Computed values

Crystal & Case & Method & Remark & Result \\
\hline
hydroxylated α-cristobalite SiO2(101) with 4.9 single silanols per nm² & reaction O-Mg(C5H5)* + NH3 → O-Mg(NH2)* + CpH (co-reactant's ligand exchange; following O-H* + MgCp2 → O-Mg(C5H5)* + CpH; the grafted Mg is bonded to one O and one OH of the surface), 1.63 nm² supercell & transition-state theory on RPBE//r²SCAN+rVV10 & r2SCAN+rVV10 missed its lab check on barriers & log₁₀ of the rate of crossing the barrier from the gas, per free site, in s⁻¹, at p = 1 Torr and T = 200 °C -3.7; log₁₀ of the rate of crossing the barrier from the gas, per free site, in s⁻¹, at p = 1 Torr and T = 300 °C -2.7; log₁₀ of the rate of crossing the barrier from the gas, per free site, in s⁻¹, at p = 1 Torr and T = 400 °C -1.9; log10 k (s⁻¹) for barrier crossing from the adsorbed state, 100 °C -1.5; log10 k (s⁻¹) for barrier crossing from the adsorbed state, 200 °C 1.5; log10 k (s⁻¹) for barrier crossing from the adsorbed state, 300 °C 3.5 \\
hydrogen-passivated (2×1) reconstruction of the silicon (001) surface, outside the reaction site & reaction GeCl4(g) → GeCl3* + Cl* (dissociative adsorption) at the two atoms of one dimer (bare Si and bare Si), 2.36 nm² supercell & transition-state theory on HSE06-D3(BJ)//r²SCAN+rVV10 & r2SCAN+rVV10 missed its lab check on barriers & log₁₀ of the rate of crossing the barrier from the gas, per free site, in s⁻¹, at p = 1 Torr and T = 400 °C 3.9; log₁₀ of the rate of crossing the barrier from the gas, per free site, in s⁻¹, at p = 1 Torr and T = 600 °C 3.5; log₁₀ of the rate of crossing the barrier from the gas, per free site, in s⁻¹, at p = 1 Torr and T = 800 °C 3.2; log₁₀ of the rate of crossing the barrier from the gas, per free site, in s⁻¹, at p = 1 Torr and T = 1000 °C 3.1; log10 k (s⁻¹) for barrier crossing from the adsorbed state, 400 °C 10.9; log10 k (s⁻¹) for barrier crossing from the adsorbed state, 600 °C 11.2 \\